Simulation summary

According to PBEsol, HfZr (space group P-6m2, hexagonal) (-1.5% biaxial strain in the (0001) plane) has a cell volume per atom of 22 Å³/atom. According to PBEsol, C3Ge2Si5 (space group R3m, rhombohedral) (at 1.5 GPa) has a volumetric strain of -1.604 %. At the PET-OMat-S (machine-learned potential) level, a 2D slab of Sb4Se3Te3 (+2.25% uniaxial strain along a shortest lattice vector) shows a strain-induced change in total energy of 2.505 meV per atom and a uniaxial stress as force per unit width (positive for tension) of 1.101 N/m. According to HSE03, VSi3C4 (space group P3m1) (on the lattice of ZrSi3C4) has a net spin moment of 0.1 Bohr magnetons per atom. At the PBE level, Ag2CuSn (space group Pmm2, orthorhombic) (+2% uniaxial strain along [010]) shows a cell volume per atom of 18 Å³/atom. According to rigid-ion Morse (force field), O8Si3Sn (space group P3, trigonal) (at 1.5 GPa) has a cell volume per atom of 18 Å³/atom. According to r2SCAN, Cl3Y (space group P63/m, hexagonal) (-0.8% uniaxial strain along [0001]) has a strain-induced change in total energy of -0.012 meV per atom and a uniaxial stress (+ tensile, − compressive) of -0.207 GPa. At the r2SCAN level, CoPt2Si6 (space group Immm, orthorhombic) (at 2.5 GPa) shows a lattice constant a of 3.875 Å, a unit-cell edge length b of 5.714 Å, a cell parameter along the c axis of 11.77 Å, a density of 7.874 g/cm3, a nearest-neighbor distance averaged over all atoms of 2.333 Å and a mean Pt-site bond distance (CN = 8) of 2.476 Å. At the SevenNet-l3i5 (machine-learned potential) level, C3CrNbTa (space group I4mm, tetragonal) shows an elastic modulus C44 of 100.6 GPa, a Poisson's ratio from the Hill-averaged bulk and shear moduli of 0.288, a longitudinal sound speed in the polycrystalline material of 7.366 km/s, a S-wave velocity of the polycrystalline material of 4.018 km/s and a Debye characteristic temperature from elastic data of 605.5 K. At the MACE-MPA-0 (machine-learned potential) level, MgCd5S3Se3 (space group Pm) shows a bulk modulus of 45 GPa. According to PBE+D3(BJ), OSSn (space group P-4m2, tetragonal) (on the lattice of ZrOS) has a calculated smallest valence-to-conduction band gap at the same k-point of 0.618 eV. At the PBEsol level, GeSi7Sn2 (space group Cm, monoclinic) (-2% biaxial strain in the (010) plane) shows a calculated E_gap of 0.2 eV.